crystal & symmetry & case & theory & remark & result \\
\hline
monoclinic Ca$_{2}$Ti$_{3}$O$_{8}$ & #12 & Ca interstitial & r2SCAN with HSE06 band edges & further charges may be stable & (+/2+) charge transition level above the VBM 3.65 eV; (+/2+) charge transition level below the CBM 0.77 eV \\
BaCoTeO6 & C2 & (001) surface, ending in half a plane of Ba over 3 O & r2SCAN+U & - & calculated band gap energy at the crystal face 1.80 eV \\
monoclinic Y$_{2}$MoO$_{6}$ & - & (100)-oriented surface, top layer O, then O and Y & r2SCAN & - & outward relaxation of surface O atoms relative to the slab center 0.03 Å \\
AgCuZnSnTe4 & I-4 & Sn vacancy, in the growth that favours it most & r2SCAN+rVV10 with HSE06 band edges & - & charge-state +2 formation energy (E$_{F}$ at the VB maximum) 2.02 eV; charge-state +1 formation energy (E$_{F}$ at the VB maximum) 2.10 eV \\
1T-TiTe$_{2}$ & #164 & Te diffusion via vacancies, path: the easiest & r2SCAN+rVV10 on a learned potential's paths & - & diffusion energy barrier 1.03 eV \\
cubic Pd$_{3}$Ag$_{2}$S & #213 & (100)-oriented surface, top layer PdAg, then PdS & r2SCAN & - & surface energy 0.98 J m-2 \\
L12 YPt3 & Pm-3m & (100) surface, ending in half a plane of Pt over YPt & r2SCAN & - & mean of the two principal surface stresses (tension positive) 0.8 N/m \\
ZnGaON & Pmc21 & (010) surface, ending in O over Ga, from the bulk band edges & r2SCAN & - & VBM depth below vacuum 5.88 eV \\
orthorhombic BaSnS$_{3}$ & #62 & Sn-site vanadium, growth conditions most conducive to defect formation & r2SCAN+rVV10 with HSE06 band edges & - & charge-state +1 formation energy (E$_{F}$ at the VB maximum) -0.09 eV; charge-state 0 formation energy (E$_{F}$ at the VB maximum) 0.44 eV; charge-state -1 formation energy (E$_{F}$ at the VB maximum) 1.61 eV; charge-state -2 formation energy (E$_{F}$ at the VB maximum) 3.49 eV \\
cubic BN & #216 & complex of N-site C and B-site Si & PBE0 & - & (0/+) charge transition level above the VBM 0.37 eV \\
double perovskite La$_{2}$MgGeO$_{6}$ & - & (10$\bar{1}$1)-oriented surface, top layer a half layer of Mg, then O, from the bulk band edges & r2SCAN & - & CBM depth below vacuum -0.69 eV \\
monoclinic CoNbO$_{4}$ & #12 & Nb-site Ti & HSE06 & - & (0/+) charge transition level above the VBM 0.40 eV; (0/+) charge transition level below the CBM 2.97 eV; (-/0) charge transition level above the VBM 0.91 eV; (-/0) charge transition level below the CBM 2.46 eV \\
baddeleyite (ZrO$_{2}$) & - & complex of O-site N and Zr-site Ta & HSE06 & N_O–Ta_Zr(+6) may not be converged & complex binding energy for N$_\text{O}^{•••••}$ + Ta$_\text{Zr}^{•}$ → (N$_\text{O}$–Ta$_\text{Zr}$)$^{••••••}$ (energy cost of separating the pair) -1.12 eV \\
Zn2OS & I-42d & interstitial S, in the growth that favours it most & r2SCAN with HSE06 band edges & - & defect formation enthalpy with the Fermi energy at midgap 2.79 eV \\
monoclinic GdTa$_{3}$O$_{9}$ & #11 & (10$\bar{1}$)-oriented surface, top layer Gd, then 2 O, from the bulk band edges & r2SCAN & - & VBM depth below vacuum 6.33 eV \\
rhombohedral C$_{12}$H$_{24}$INaO$_{6}$ & #148 & (01$\bar{1}$2)-oriented surface, top layer H, then H, H (out of HC), HC$_{2}$O (out of H$_{2}$C$_{2}$O), O, H, HC (out of H$_{3}$C) and H, from the bulk band edges & HSE06 & - & CBM depth below vacuum -0.41 eV \\
tetragonal ordered Ba$_{0.8}$Sr$_{0.2}$O & #87 & Sr-site vanadium & r2SCAN with HSE06 band edges & further charges may be stable & zero-phonon energy for electron capture at a centre of charge +3 2.23 eV; relaxation energy E$_{rel}$ (electron capture, initial charge +3) 2.13 eV; average phonon energy for electron capture in charge state +3 33 meV; lower limit of the Huang-Rhys parameter for electron capture at q = +3 64.5; classical nonradiative multiphonon (NMP) barrier for electron capture in charge state +3 0.00 eV \\
cubic Mg$_{6}$GeO$_{8}$ & #225 & O-site Cl, lattice site 24e (0.23, 0, 0), growth environment where the defect forms most readily & r2SCAN with HSE06 band edges & further charges may be stable & defect formation enthalpy with the Fermi energy at midgap 1.82 eV \\
Cu2MgTiS4 & I-42m & Al on Mg's site & r2SCAN with HSE06 band edges & further charges may be stable & (0/+) charge transition level above the VBM 1.61 eV; (0/+) charge transition level below the CBM 0.34 eV \\
NdRh2Ge2 & I4/mmm & (101)-oriented surface, outermost layer a half-occupied layer of Nd, subsurface Rh & r2SCAN & - & outward relaxation of surface Nd atoms relative to the slab center -0.25 Å \\
tetragonal K$_{2}$SrP$_{4}$O$_{12}$ & #82 & - & r2SCAN & - & ΔH$_{f}$ -2.60 eV per atom \\
antiperovskite Mn3IrN & Pm-3m & (111) surface, ending in half a plane of N over Mn3Ir & r2SCAN & - & WF 4.91 eV \\
tetragonal Cu$_{2}$ZnGeTe$_{4}$ & #121 & dilute Ge-site B & r2SCAN+rVV10 & - & heat of solution ΔH$_{sol}$ at the solubility limit 0.91 eV; volume change of the host lattice -26.2 Å³ per solute atom \\
orthorhombic BaCaV$_{2}$O$_{7}$ & #62 & Ca diffusion via vacancies, ion charge: 2, path: the easiest & HSE06 on a learned potential's paths & - & diffusion energy barrier 1.40 eV \\